Simulation summary

We ran r2SCAN meta-GGA on an In atom (neighbours O at 2.12, 2.13, 2.15, 2.18, 2.29 and 2.31 Å; nearest metal In at 3.11 Å; 2.67 Å from the defect) at interstitial H (charge +1; as a hydroxyl; nearest metals In at 2.6 Å, In at 2.7 Å, In at 2.8 Å, Ga at 3.0 Å and In at 3.2 Å) in amorphous 10:1:1 indium-gallium-zinc oxide (remark: such values missed their lab check, which had only other elements; a learned potential made the glass) and found that its quadrupole coupling C_Q of ¹¹⁵In is -73 MHz and its field-gradient asymmetry η is 0.74.
We ran HSE06 on r2SCAN geometries on an In atom (bonded to 6 O; 3.39 Å from the defect) at interstitial H (charge -1; as H on metal; nearest metals Ga at 1.7 Å, Ga at 1.8 Å, Ga at 2.5 Å, In at 2.8 Å and Ga at 3.2 Å) in non-crystalline InGaZnO4 formed by cooling at 270 kelvin per picosecond (remark: such values missed their lab check, which had only other elements; a learned potential made the glass; usually not the lowest form at this charge; includes a lasting rearrangement of the glass) and found that its quadrupole coupling C_Q of ¹¹⁵In is -210 MHz.
We ran HSE06 on r2SCAN geometries on an In atom (bonded to 4 O; 2.87 Å from the defect) at an O vacancy (charge 0; the missing O was bonded to 4 In; nearest metals In at 1.8 Å, In at 2.2 Å, In at 2.9 Å, In at 3.0 Å and In at 3.1 Å) in amorphous-phase In2O3 (remark: such values missed their lab check, which had only other elements; a learned potential made the glass; it may ionize in a larger cell; includes a lasting rearrangement of the glass) and found that its quadrupole coupling C_Q of ¹¹⁵In is 217 MHz.
When an In atom (bonded to 6 O; 3.13 Å from the defect) at interstitial H (charge -1; as a hydroxyl; nearest metals In at 2.8 Å, In at 2.8 Å, In at 2.9 Å, In at 3.0 Å and In at 3.1 Å) in amorphous 2:1:1 indium-gallium-zinc oxide is calculated with r2SCAN meta-GGA (remark: such values missed their lab check, which had only other elements; a learned potential made the glass; it may ionize in a larger cell; metals trap two of the electrons, and in HSE06 such forms are almost never as stable as charge +1; includes a lasting rearrangement of the glass), the quadrupole coupling C_Q of ¹¹⁵In is -191 MHz and the field-gradient asymmetry η is 0.45.
When an In atom (bonded to 6 O; to 5 O without the defect; 3.07 Å from the defect) at an O vacancy (charge +2; the missing O was bonded to 2 In and 1 Ga; nearest metals In at 2.1 Å, Ga at 2.4 Å, In at 2.8 Å, In at 3.1 Å and In at 3.5 Å) in a-In-Ga-O (cation ratio In:Ga = 3:1) is calculated with r2SCAN meta-GGA (remark: such values missed their lab check, which had only other elements; a learned potential made the glass; includes a lasting rearrangement of the glass), the quadrupole coupling C_Q of ¹¹⁵In is 222 MHz and the field-gradient asymmetry η is 0.50.